Computed values

According to r2SCAN+U, ErCrTeO6 (space group P-31c) has a Cr-site m<sub>spin</sub> magnitude (incl. SOC, excl. 4f moments) of 2.42 μB.

According to r2SCAN, LiNd<sub>2</sub>IrO<sub>6</sub> (space group P2<sub>1</sub>/c, No. 14) has an Ir-site m<sub>spin</sub> magnitude (incl. SOC, excl. 4f moments) of 0.71 μB.

According to r2SCAN+rVV10, Rb<sub>4</sub>Pr<sub>3</sub>NpS<sub>8</sub> (space group R-3m, No. 166) has a Np-site m<sub>spin</sub> magnitude (incl. SOC, excl. 4f moments) of 3.55 μB and a total spin moment without the 4f contribution (with SOC) of 3.87 μB per formula unit.

At the r2SCAN+rVV10 level, Cs2Nd2PaS6 (space group C2/m) shows a Pa-site m<sub>spin</sub> magnitude (incl. SOC, excl. 4f moments) of 0.86 μB and a total spin moment without the 4f contribution (with SOC) of 0.95 μB per formula unit.

According to r2SCAN+rVV10, Ho<sub>6</sub>CoBi<sub>2</sub> (space group P-62m, No. 189) has a Co-site m<sub>spin</sub> magnitude (incl. SOC, excl. 4f moments) of 1.11 μB and a total spin moment without the 4f contribution (with SOC) of 3.21 μB per formula unit.

At the r2SCAN level, Ho<sub>2</sub>Cu(SO<sub>4</sub>)<sub>2</sub>(TeO<sub>3</sub>)<sub>2</sub> (space group P-1, No. 2) shows a Cu-site m<sub>spin</sub> magnitude (incl. SOC, excl. 4f moments) of 0.68 μB.

According to r2SCAN+rVV10, Nd<sub>5</sub>CuBi<sub>3</sub> (space group P6<sub>3</sub>/mcm, No. 193) has a Nd-site m<sub>spin</sub> magnitude (incl. SOC, excl. 4f moments) of 0.16 μB and a total spin moment without the 4f contribution (with SOC) of 1.92 μB per formula unit.

At the r2SCAN+rVV10 level, Rb<sub>2</sub>SmPuTe<sub>4</sub> (space group P2/m, No. 10) shows a Pu-site m<sub>spin</sub> magnitude (incl. SOC, excl. 4f moments) of 4.80 μB.

At the r2SCAN+U level, Tb<sub>2</sub>Cu(SO<sub>4</sub>)<sub>2</sub>(TeO<sub>3</sub>)<sub>2</sub> (space group P-1, No. 2) shows a Cu-site m<sub>spin</sub> magnitude (incl. SOC, excl. 4f moments) of 0.75 μB.

At the r2SCAN level, DyCoSn2 (space group P-1) shows a Co-site m<sub>spin</sub> magnitude (incl. SOC, excl. 4f moments) of 1.12 μB.

At the r2SCAN+U level, Tl-1212 TlBa2PrCu2O7 shows a Cu-site m<sub>spin</sub> magnitude (incl. SOC, excl. 4f moments) of 0.63 μB.

According to r2SCAN+U, Sm2Co(SO4)2(TeO3)2 (space group P-1) has a Co-site m<sub>spin</sub> magnitude (incl. SOC, excl. 4f moments) of 2.63 μB and a total spin moment without the 4f contribution (with SOC) of 3.00 μB per formula unit.

According to r2SCAN, BaTmPuO<sub>6</sub> (space group P-31c, No. 163) has a Pu-site m<sub>spin</sub> magnitude (incl. SOC, excl. 4f moments) of 1.08 μB and a total spin moment without the 4f contribution (with SOC) of 0.95 μB per formula unit.